DFT results

Boltzmann equation in r²SCAN gives CuAu-ordered copper gallium selenide a relative coherence contribution to the lattice thermal conductivity at 300 K (BTE, r2SCAN) of 0.68 %, a highest-to-lowest directional ratio of lattice thermal conductivity κl at 300 K obtained by solving the BTE with r2SCAN force constants of 1.31, a r2SCAN BTE phonon thermal conductivity κph in the direction of poorest heat conduction at 300 K of 7.79 W/mK, a mean relative phonon linewidth at 300 K (BTE, r2SCAN) of 1.87 % and an average lattice thermal conductivity at 300 K from the Boltzmann transport equation with r2SCAN of 9.40 W/mK. r²SCAN-L gives Ag2CdSiSeS3 (space group Cm) a mean absolute chemical shielding of ¹¹³Cd of 3358 ppm and a range of ¹¹³Cd NMR shieldings across sites of 0 ppm. rev-vdW-DF2 predicts that Sr2O(CN2) (space group R-3m) has a ΔHf of -1.58 eV atom⁻¹. r²SCAN with the coupling to phonons gives TiIn3 (space group I4/mmm) a linear specific heat coefficient γel (r2SCAN, incl. any SOC correction) of 5.09 mJ/(mol K²). r2SCAN gives Hf4C3O (space group R-3m) a ΔHf of -1.50 eV atom⁻¹. r²SCAN+rVV10 predicts that K2TeS2 (space group Cmc21) has a highest piezoelectric coupling k² for thickness-longitudinal vibration of 13.4 %, a highest longitudinal piezoelectric charge constant of 20.1 pC/N, a maximum longitudinal piezoelectric stress coefficient of 0.83 C m⁻², a largest transverse piezoelectric stress coefficient e31,f of a film clamped in plane of 0.39 C m⁻², a g33,max of 166.8 mV m/N and a maximum energy harvesting figure of merit e31,f²/ε of 1.5 GPa. r2SCAN predicts that Cu3Zn2Al(151) (space group Cmmm) has an E_surf of 1.40 J m⁻². r2SCAN gives Sc3TiNi4 (space group P4/mmm) a spin polarization of the current (negative for minority spin) of 0.00 %, a minimum directional plasma frequency of 2.88 eV, a maximum plasma frequency over all directions of 5.43 eV, a ρλ product of 10.3 10⁻¹⁶ Ω m², a best-axis ρλ product of 8.1 10⁻¹⁶ Ω m² and a ρλ along the worst axis of 23.4 10⁻¹⁶ Ω m². Boltzmann equation in PET-MAD, on a structure that the potential relaxed and DFT didn't predicts that CsCu3O2 (space group P-3m1) (temperature: 300) has an off-diagonal share of the lattice thermal conductivity at 300 K in an MLIP-based BTE calculation of 9.66 %, a τ_4ph⁻¹/τ_tot⁻¹ for heat-carrying phonons at T = 300 K (machine-learned potential, Boltzmann equation) of 18.9 %, a phonon mean-free-path at a normalised accumulated thermal conductivity of 0.5 at 300 K (Peierls–Boltzmann equation, ML interatomic potential) of 3.7 nm, a κ_lat (a axis, 300 K, MLIP-BTE) of 1.64 W/mK, a lattice thermal conductivity along the b axis at 300 K from the Boltzmann transport equation with a machine-learning potential of 1.64 W/mK and a κL along c at 300 K (MLIP-BTE) of 0.63 W/mK. DD-r²SCANH with spin-orbit coupling predicts that AlSbO3 (space group R-3) has a DD-r2SCANH minimum direct gap minus fundamental gap of 0.97 eV. r2SCAN predicts that ThWB4(010) (space group Cmmm) has an E_vac − EF of 3.06 eV. r2SCAN predicts that Ba4ZnO(310) (space group Cmcm) has an E_vac − EF of 2.33 eV. BSE on r²SCAN predicts that Y2ZrO5 (space group C2/c) has an O K-edge linear dichroism of 1.22 Mb and a BSE core-exciton binding energy of the first O K-edge peak of -0.1 eV. HSE06+D3 gives YWN3 (space group C2/c) a theoretical direct gap Eg^dir of 3.70 eV, a mass density of 7.31 g/cc and a decomposition energy ΔEd (compound minus competing phases) of 36 meV atom⁻¹. r2SCAN predicts that BaIn5 (space group P6/mmm) has a shear modulus G of 14 GPa and an elastic modulus of 37 GPa. r2SCAN predicts that Ba3Co(CN)3(0001) (space group P63/m) (nonmagnetic calculation) has an E_surf of 0.60 J m⁻². r²SCAN+U gives LiMn2P3O10 (space group P21/m) a net magnetic moment μ of 0.00 μB per atom. r2SCAN predicts that ScNiSi (space group Pnma) has a shear modulus G of 79 GPa and an elastic modulus of 200 GPa. r2SCAN gives CaGa12O19 (space group P63mc) a mass density of 5.95 g/cc, a decomposition energy ΔEd (compound minus competing phases) of 16 meV atom⁻¹ and a cohesive energy of 4.97 eV atom⁻¹. r2SCAN gives ZrAl4C4 (space group P-3m1) a shear modulus G of 130 GPa and an elastic modulus of 316 GPa. a learned potential gives CaBi2Se4 (space group R-3m) (pair: Bi Ca) a minimum ΔE_swap for one atom pair (MLIP energies and geometries, no DFT relaxation) of -0.10 eV and an E(lowest other ordering) − E(crystal) from an ML potential (ML-relaxed cells without DFT relaxation, smallest cells only unless clearly negative in another) of -4 meV atom⁻¹. r2SCAN gives CuZn2GaS4 (space group I-42m) a clamped-ion dielectric permittivity ε(∞) of 6.29, a lowest optical phonon frequency at Γ of 87 cm^-1, a highest zone-centre phonon wavenumber with the longitudinal-optical (LO) correction of 379 cm^-1 and a mean polar phonon frequency of 279 cm^-1. r2SCAN predicts that Sc3SeS2(103) (space group Immm) has an E_surf of 0.53 J m⁻². phonons at Γ and the response to a field (r²SCAN+rVV10) predicts that hexagonal cadmium sulphide (temperature: 900, bands: hse06, carriers: holes, doping: 19) has a static dielectric constant used in AMSET of 8.7 and an effective PO phonon energy ħω_PO of 37 meV.